DFT results

Task: estimate the r²SCAN result for CuMn$_{2}$S$_{4}$ [Fd$\bar{3}$m].
Answer: electrons per atom (filled shells, Cu 3d) 9.6, band centre from the Fermi level (filled shells, Cu 3d) -2.65 eV, electrons per atom (filled shells, Mn 3d) 5.2, band centre from the Fermi level (filled shells, Mn 3d) -3.82 eV, electrons per atom (filled shells, S 3p) 4.8 and band centre from the Fermi level (filled shells, S 3p) -3.93 eV

Task: estimate the r²SCAN result for AuTi$_{2}$Zn$_{2}$ [P4/mbm].
Answer: electrons per atom (filled shells, Ti 3d) 3.1, band centre from the Fermi level (filled shells, Ti 3d) -1.39 eV, electrons per atom (filled shells, Au 5d) 9.6, band centre from the Fermi level (filled shells, Au 5d) -5.03 eV, electrons per atom (filled shells, Zn 3d) 9.9 and band centre from the Fermi level (filled shells, Zn 3d) -7.52 eV

Task: estimate the r2SCAN+rVV10 result for MoS$_{6}$Se$_{2}$W$_{3}$ [P$\bar{6}$m2].
Answer: electrons per atom (filled shells, S 3p) 4.3 and band centre from the valence band top (filled shells, S 3p) -4.21 eV

Q: What does r²SCAN give for Fe$_{6}$Ga$_{6}$U [Immm]?
A: The electrons per atom (filled shells, Ga 4s) is 1.1, the band centre from the Fermi level (filled shells, Ga 4s) is -6.60 eV, the electrons per atom (filled shells, Ga 4p) is 2.3 and the band centre from the Fermi level (filled shells, Ga 4p) is -3.57 eV.

Q: What does r²SCAN give for F$_{6}$Mg$_{2}$NaTl [P4/mmm]?
A: The electrons per atom (filled shells, Tl 6s) is 1.9, the band centre from the valence band top (filled shells, Tl 6s) is -2.07 eV, the electrons per atom (filled shells, Tl 6p) is 0.5, the band centre from the valence band top (filled shells, Tl 6p) is -3.77 eV, the electrons per atom (filled shells, F 2p) is 5.8 and the band centre from the valence band top (filled shells, F 2p) is -3.24 eV.

Q: What does r²SCAN give for AuLaPtSn$_{2}$ [P2$_{1}$/m]?
A: The electrons per atom (filled shells, Au 5d) is 9.6, the band centre from the Fermi level (filled shells, Au 5d) is -4.96 eV, the electrons per atom (filled shells, Sn 5s) is 1.4, the band centre from the Fermi level (filled shells, Sn 5s) is -7.89 eV, the electrons per atom (filled shells, Sn 5p) is 2.8 and the band centre from the Fermi level (filled shells, Sn 5p) is -3.33 eV.

Q: What does r²SCAN give for Ba$_{3}$Ga$_{9}$Rh$_{2}$ [Immm]?
A: The electrons per atom (filled shells, Ga 4p) is 2.3 and the band centre from the Fermi level (filled shells, Ga 4p) is -2.99 eV.

Q: What does r²SCAN give for Ru [Fmm2]?
A: The electrons per atom (filled shells, Ru 4d) is 7.1 and the band centre from the Fermi level (filled shells, Ru 4d) is -3.26 eV.

Q: What does r²SCAN give for As$_{2}$CoRhZr$_{2}$ [Pm]?
A: The electrons per atom (filled shells, Zr 4d) is 3.0, the band centre from the valence band top (filled shells, Zr 4d) is -2.33 eV, the electrons per atom (filled shells, Co 3d) is 8.0, the band centre from the valence band top (filled shells, Co 3d) is -1.41 eV, the electrons per atom (filled shells, Rh 4d) is 8.3 and the band centre from the valence band top (filled shells, Rh 4d) is -2.81 eV.

Task: estimate the r²SCAN result for Al$_{4}$InLa$_{2}$Zn$_{3}$ [P$\bar{4}$m2].
Answer: electrons per atom (filled shells, La 5d) 2.5, band centre from the Fermi level (filled shells, La 5d) -2.24 eV, electrons per atom (filled shells, La 4f) 0.1, band centre from the Fermi level (filled shells, La 4f) -1.64 eV, electrons per atom (filled shells, Zn 3d) 9.9 and band centre from the Fermi level (filled shells, Zn 3d) -7.75 eV

Q: What does r²SCAN give for HoK$_{3}$O$_{6}$Sm$_{2}$ [C2/m]?
A: The electrons per atom (filled shells, O 2p) is 5.0 and the band centre from the valence band top (filled shells, O 2p) is -1.00 eV.

Q: What does r²SCAN give for Dy$_{2}$FeGa$_{8}$ [P4/mmm]?
A: The electrons per atom (filled shells, Dy 5d) is 2.6, the band centre from the Fermi level (filled shells, Dy 5d) is -2.88 eV, the electrons per atom (filled shells, Fe 3d) is 6.9, the band centre from the Fermi level (filled shells, Fe 3d) is -2.32 eV, the electrons per atom (filled shells, Ga 4s) is 1.1 and the band centre from the Fermi level (filled shells, Ga 4s) is -6.39 eV.

Q: What does r²SCAN give for Ge$_{13}$Ir$_{4}$Tb$_{3}$ [Pm$\bar{3}$n]?
A: The electrons per atom (filled shells, Tb 5d) is 2.2, the band centre from the Fermi level (filled shells, Tb 5d) is -3.67 eV, the electrons per atom (filled shells, Ir 5d) is 8.0, the band centre from the Fermi level (filled shells, Ir 5d) is -3.73 eV, the electrons per atom (filled shells, Ge 4s) is 1.5 and the band centre from the Fermi level (filled shells, Ge 4s) is -8.71 eV.

Task: estimate the r²SCAN result for SrPdSbO6 [P312].
Answer: electrons per atom (filled shells, Pd 4d) 7.7, band centre from the Fermi level (filled shells, Pd 4d) -4.06 eV, electrons per atom (filled shells, Sb 5s) 0.7, band centre from the Fermi level (filled shells, Sb 5s) -7.50 eV, electrons per atom (filled shells, Sb 5p) 1.0 and band centre from the Fermi level (filled shells, Sb 5p) -4.35 eV

Task: estimate the r²SCAN result for Cu$_{3}$Ge [Imm2].
Answer: electrons per atom (filled shells, Cu 3d) 9.8, band centre from the Fermi level (filled shells, Cu 3d) -3.39 eV, electrons per atom (filled shells, Ge 4s) 1.5, band centre from the Fermi level (filled shells, Ge 4s) -9.15 eV, electrons per atom (filled shells, Ge 4p) 3.2 and band centre from the Fermi level (filled shells, Ge 4p) -4.66 eV

Q: What does r²SCAN give for Hf$_{3}$N$_{4}$Sr [P6$_{3}$/mmc]?
A: The electrons per atom (filled shells, Hf 5d) is 2.3, the band centre from the Fermi level (filled shells, Hf 5d) is -4.72 eV, the electrons per atom (filled shells, N 2p) is 4.3 and the band centre from the Fermi level (filled shells, N 2p) is -4.90 eV.

Task: estimate the r²SCAN result for ilmenite-type LiTaO3 [R-3].
Answer: electrons per atom (filled shells, Ta 5d) 2.3, band centre from the valence band top (filled shells, Ta 5d) -3.20 eV, electrons per atom (filled shells, O 2p) 4.9 and band centre from the valence band top (filled shells, O 2p) -1.78 eV

Q: What does r2SCAN+rVV10 give for C18H15ClN2O2S [P-1]?
A: The electrons per atom (filled shells, C 2p) is 2.8, the band centre from the valence band top (filled shells, C 2p) is -4.87 eV, the electrons per atom (filled shells, H 1s) is 0.7, the band centre from the valence band top (filled shells, H 1s) is -5.60 eV, the electrons per atom (filled shells, O 2p) is 4.8 and the band centre from the valence band top (filled shells, O 2p) is -3.35 eV.

Task: estimate the r²SCAN result for CaRh2Ga3 [Cmcm].
Answer: electrons per atom (filled shells, Rh 4d) 8.4, band centre from the Fermi level (filled shells, Rh 4d) -2.72 eV, electrons per atom (filled shells, Ga 4s) 1.1, band centre from the Fermi level (filled shells, Ga 4s) -6.96 eV, electrons per atom (filled shells, Ga 4p) 2.2 and band centre from the Fermi level (filled shells, Ga 4p) -3.35 eV

Task: estimate the r2SCAN+U result for CoO$_{5}$SrTe [C2/c].
Answer: electrons per atom (filled shells, O 2p) 5.1 and band centre from the valence band top (filled shells, O 2p) -3.12 eV

Q: What does r²SCAN give for GaTiZr [P4/nmm]?
A: The electrons per atom (filled shells, Ga 4p) is 2.6 and the band centre from the Fermi level (filled shells, Ga 4p) is -1.86 eV.

Task: estimate the r²SCAN result for Li4AmAs2 [R-3m].
Answer: electrons per atom (filled shells, Am 6d) 1.8, electrons per atom (filled shells, Am 5f) 6.8, band centre from the Fermi level (filled shells, Am 5f) -0.48 eV, electrons per atom (filled shells, As 4s) 1.5, band centre from the Fermi level (filled shells, As 4s) -10.80 eV and electrons per atom (filled shells, As 4p) 4.4

Task: estimate the r²SCAN result for MgPtRhSn [I$\bar{4}$m2].
Answer: electrons per atom (filled shells, Rh 4d) 8.7, band centre from the Fermi level (filled shells, Rh 4d) -2.61 eV, electrons per atom (filled shells, Pt 5d) 9.2, band centre from the Fermi level (filled shells, Pt 5d) -4.01 eV, electrons per atom (filled shells, Sn 5s) 1.4 and band centre from the Fermi level (filled shells, Sn 5s) -8.85 eV

Task: estimate the r²SCAN result for Fe3PdAl4 [P2/m].
Answer: electrons per atom (filled shells, Fe 3d) 6.9, band centre from the Fermi level (filled shells, Fe 3d) -2.46 eV, electrons per atom (filled shells, Pd 4d) 9.4, band centre from the Fermi level (filled shells, Pd 4d) -4.53 eV, electrons per atom (filled shells, Al 3p) 2.4 and band centre from the Fermi level (filled shells, Al 3p) -4.21 eV